First-principles data

At the r2SCAN+rVV10 level, ferroelectric t-PbTiO$_3$(001) (P4mm) between (001)-oriented platinum plates with no voltage across them (17 cation monolayers, TiO$_2$ terminal planes, fcc Pt electrodes at the film's in-plane lattice, atomically sharp monodomain model, top-interface terminating cations all swapped for Al, P↑ (toward the top interface)) (remark: not checked against measurements; carriers spilled into the film in r2SCAN+rVV10, so barriers and fields reflect a pinned band edge, not the interface) shows an out-of-plane polarisation at the film centre normalised to the bulk value of 86 %.